* AlN, substitutional cobalt on the aluminum site, charge -2, spin 1, about C1 symmetry, nucleus: Al with 4 N at 1.88 to 1.89 Å, 5.02 Å from the atom with the most spin: PBEsol on HSE06 geometries ²⁷Al C_Q -0.35 MHz, net unpaired spin inside the atomic Voronoi polyhedron 0.003 electrons
* adsorbate-free Al (111) facet, F atom (bonded to 2 Al of the surface; one of 2 alike) of the adsorbed product of the step WF5* → WF4* + F* (earlier: WF6 dissociates at its bond to F), surface concentration Γ = 0.91 nm⁻²: RPBE ΔSCF on r2SCAN+rVV10 geometries (remark: not checked against measurements; not fully relaxed in its magnetic state; may be in another magnetic state; the product may have lower forms) F 1s BE shift (after adding the work function of the surface without adsorbates, reference: F attached to W in WF6 vapor) -3.36 eV
* InGaZnO4 (P2/m), Hf on In's site next to a vacancy of Ga, with its cations ordered, on the In site with 6 O neighbours at a mean 2.19 Å, net spin 3 μB at charge +3 and 2 μB at charge +2: DD-r2SCAN (remark: the same atoms are lower as another defect; the spin is unsure; an unsure charge correction) (2+/3+) defect level above the top of the valence band 1.15 eV, (2+/3+) defect level below the bottom of the conduction band 2.94 eV
* Pt at the [1-100](11-21) STGB in hcp Ru (tilt axis [1-100], boundary plane (11-21)), one solute per 0.84 nm² of boundary area: RPBE (remark: the same calculation in r2SCAN missed its lab check) segregation energy at the most stable site, relative to a substitutional site in bulk Ru (negative = favorable segregation) -0.14 eV
* elementary step cyclo[CH(O)CHCHCH2CHCH]* + O* -> cyclo[CH(O)CHCHCHCHCH]* + OH* on the Ir(100) surface: r2SCAN+rVV10//rev-vdW-DF2 (remark: not checked against measurements) reaction energy E_rxn, non-interacting separate adsorbates -0.44 eV
* m-ZrO2, substitutional magnesium on the zirconium site complexed with substitutional magnesium on the zirconium site, charge -2, atom: Mg with 6 O at 2.06 to 2.34 Å, part of the defect: PBEsol ΔSCF on r2SCAN geometries (remark: such values missed their lab check, which had only other elements; the frozen core may make Mg's shifts 10 to 20% too large) Mg 2p binding energy minus that of magnesium substituting for zirconium in charge state -2 0.10 eV
* zircon-type HfSiO4, substitutional cobalt on the hafnium site, charge -2, spin 3/2, about Cs symmetry, nucleus: O with 1 Si at 1.61 Å, 1 Hf at 2.16 Å and 1 Co at 2.19 Å, 2.19 Å from the atom with the most spin: HSE06 (remark: the sign means little, as η is near 1) ¹⁷O C_Q 2.78 MHz, η_Q 1
* a-InGaO (In:Ga = 2:1), O atom (bonded to 3 In and 1 Ga; 3.48 Å from the defect) at interstitial H (charge -1; as H on metal; nearest metals In at 1.8 Å, In at 2.0 Å, Ga at 2.7 Å, In at 3.5 Å and In at 3.6 Å): LAK on r2SCAN geometries (remark: such values missed their lab check; a learned potential made the glass; usually not the lowest form at this charge; includes a lasting rearrangement of the glass) C_Q(¹⁷O) 2.86 MHz
* reaction HI* → H* + I* on Mo(110) precovered with 2.3 acac per nm², 1.75 nm² cell, acac: acetylacetonate: rev-vdW-DF2 (remark: this method missed its lab check on clean surfaces' barriers; the layer has a lower arrangement that the search missed; the clean surface was searched harder than the layer; the saddle is mainly another motion than the bond's breaking; the clean surface's cell may differ in width; the clean surface's value is doubtful) E_TS(covered) − E_TS(clean), both relative to the gas phase 0.85 eV
* ZrSiO4 (I41/amd), F on O's site next to a vacancy of Si, charge -3, atom: Zr with 7 O at 1.99 to 2.42 Å and 1 F at 2.23 Å, 2.2 Å from the defect: r²SCAN QTAIM atomic charge of Zr in the ground state 2.74 e, Δq_Bader(Zr) relative to the pristine bulk -0.01 e
* C_O accompanied by added F near the interface of an a-SiO2 layer on a-InGaZnO4 (model #2), at a depth of 1.9 Å in amorphous InGaZnO4 from interface 1: HSE06 (remark: one site in one model; its depth differs with its charge) total spin moment in charge state +1 0.00 μB
* Se-site-doped 2H-WSe2 (P63/mmc) with an atomic ratio S/(Se + S) of 2.08% (6.7×10²⁰ cm⁻³), layered bulk crystal, periodic neutral dopants, pristine r2SCAN+rVV10 cell, no SOC: TASK on r2SCAN+rVV10 geometries (remark: not checked against measurements) root-mean-square matrix element for electron scattering by dopants, multiplied by the cell volume, at wavevector transfer 0.64 Å⁻¹ and 0.01 eV from the band edge 8 eV Å³
* hydroxylated wurtzite ZnO(0001), with 5.6 bridging OH per nm², ordered monolayer of the silanetriol C10H7F17O3Si (O-H* + R-Si(OH)3 → O-Si(OH)2R* + H2O, R = 1H,1H,2H,2H-perfluorodecyl), molecular coverage 2.77 nm⁻², 1 per periodic cell: r2SCAN+rVV10 on rev-vdW-DF2 geometries (remark: not checked against measurements; the polar slab has an unscreened field; the silanes aren't cross-linked; protons moved, so the layer isn't quite the equation's product; includes a rearrangement of the surface) average reaction energy per adsorbate (uncoated surface and gas as reference, negative = favourable) -2.74 eV
* protonolysis reaction SiBr3OH(g) + H2O(g) → SiBr2(OH)2(g) + HBr(g): ωB97M-V//ωB97X-D3(BJ) (remark: this method missed its lab check on activation energies; part of the path wasn't followed, so the barrier may be higher) ΔH‡ (298 K, singlet path, vs. separated reactants) 51.6 kJ/mol
* amorphous-phase La2Si2O7, reaction Si-O + NH3 → Si-NH2 + H-O of one molecule with one Si-O bond, attack at Si with 4 O nearest neighbors, breaking a typical 1.61 Å bond to O, which has 1 Si and 2 La neighbors and bond angles of 95° and 139° with that bond: rev-vdW-DF2 on r2SCAN+rVV10 geometries (remark: not checked against measurements; a learned potential made the glass; other bonds change too; the search is unsure in glasses with a metal) relative energy ΔE of the reactant complex (free gas + empty glass = 0) 0.27 eV
* hydroxylated monoclinic HfO2(-111), with 2.3 terminal OH and 2.3 bridging OH per nm², band of the symmetric Mo-O stretch of O bonded to Hf and Mo (one mode per cell) at the reacting site after the step O-H* + O-MoO2Cl* → (O)2MoO2* + HCl (earlier: MoO2Cl2 binds at O-H and loses Cl as HCl), 1.3 nm² cell: r2SCAN+rVV10 (remark: other bonds also changed, which the equation doesn't show; the product may have lower forms) average interatomic distance in the bonds that stretch 1.817 angstrom, Cartesian interatomic force constant along the bond 26.5 eV/Å²